Simulation summary

Crystal & Space group & System & Functional & Remark & Result \\
\hline
Ge2 Pt2 Y1 & P4/nmm, no. 129 & at 6 GPa & rev-vdW-DF2 & - & cell volume per atom 17.9 A^3/atom \\
Fe4 Ni1 Pd2 Rh1 & P4/mmm, no. 123 & - & DFT-PBEsol & - & cell volume per atom 12.5 A^3/atom \\
Ni3 Ta1 & P21/m, no. 11 & - & DFT-PBEsol & - & near-Fermi-level density of states (DOS, window half-width ≈ 0.4 eV) 0.511 states/eV per atom \\
Sr2HfSnO6 & P4/mmm & - & DFT-r2SCAN & - & cell volume per atom 13.6 A^3/atom \\
Fe2 P2 U1 & P4/nmm, no. 129 & - & DFT-PBEsol & doubtful & cell length c 8.813 Å \\
O6 Pt2 Sn1 & C2/m, no. 12 & - & HSE06+D3 & - & cell volume per atom 12.3 A^3/atom \\
In2 Se1 Te1 & P-3m1, no. 164 & - & r²SCAN+D3(BJ) & - & heat of formation -0.54 eV per atom \\
La6 Mo1 O12 & R-3, no. 148 & - & PET-OMat-S (machine-learned potential) & - & isotropic shear modulus μ (Hill approximation) 53.57 GPa; E_Hill 139.9 GPa; elastic constant C11 192.3 GPa; elastic constant C12 88.45 GPa; elastic constant C13 80.10 GPa; elastic constant C33 196.6 GPa \\
In1 Mg1 Rh1 Zr1 & F-43m, no. 216 & - & HSEsol & - & theoretical band gap 0.80 eV \\
Co2 Fe1 Mn3 Ni6 & Pmm2, no. 25 & - & DFT-PBEsol & - & near-Fermi-level density of states (DOS, window half-width ≈ 0.4 eV) 1.233 states/eV per atom; spin polarization ratio near the Fermi energy 16.05 %; highest spin magnetic moment among all atomic sites 2.737 μ_B \\
Cu5 Rh1 & Amm2, no. 38 & - & AM05 & doubtful: it includes the strain energy of another functional's geometry & heat of formation 0.05 eV per atom \\
Mn3 S1 Sn1 Te3 & P3m1, no. 156 & - & DFT-PBEsol & - & heat of formation 0.02 eV per atom \\